First-principles data

amorphous In-Ga-O with In:Ga = 2:1, O atom (bonded to 3 In and 1 Ga; 3.62 Å from the defect) at interstitial H (charge +1; as a hydroxyl; nearest metals In at 2.4 Å, In at 2.4 Å, In at 2.7 Å, Ga at 2.7 Å and Ga at 2.9 Å) | HSE06 on r2SCAN geometries (remark: such values missed their lab check; a learned potential made the glass) | oxygen-17 quadrupolar coupling C_Q: -3.49 MHz
non-crystalline In–Ga–Zn oxide with [In]:[Ga]:[Zn] = 1:3:6, O atom (bonded to 2 In and 2 Zn; 3.24 Å from the defect) at an O vacancy (charge +2; the missing O was bonded to 3 In and 1 Zn; nearest metals Zn at 2.4 Å, In at 2.4 Å, In at 2.5 Å, In at 2.7 Å and In at 2.9 Å) | LAK on r2SCAN geometries (remark: such values missed their lab check; a learned potential made the glass; includes a lasting rearrangement of the glass) | oxygen-17 quadrupolar coupling C_Q: 2.43 MHz
amorphous In-Ga oxide (In:Ga = 1:5), O atom (bonded to 3 Ga; 1.75 Å from the defect) at an O vacancy holding two H (charge +2; as one H on metal and a hydroxyl; the missing O was bonded to 3 Ga; nearest metals Ga at 1.9 Å, Ga at 2.2 Å, Ga at 2.3 Å, In at 3.5 Å and Ga at 3.7 Å) | HSE06 on r2SCAN geometries (remark: such values missed their lab check; a learned potential made the glass) | oxygen-17 quadrupolar coupling C_Q: 5.70 MHz
amorphous In-Zn-O with In:Zn = 1:2, O atom (neighbours Zn at 1.97 Å (which has 4 O), Zn at 1.98 Å (4 O), Zn at 1.99 Å (5 O), In at 2.20 Å (5 O); 2.56 Å from the defect) at interstitial H (charge -1; as H on metal; nearest metals Zn at 1.8 Å, In at 1.9 Å, In at 2.3 Å, Zn at 2.8 Å and Zn at 3.2 Å) | r²SCAN (remark: such values missed their lab check; a learned potential made the glass; usually not the lowest form at this charge; includes a lasting rearrangement of the glass) | oxygen-17 quadrupolar coupling C_Q: -1.91 MHz | quadrupolar asymmetry parameter ηQ: 0.84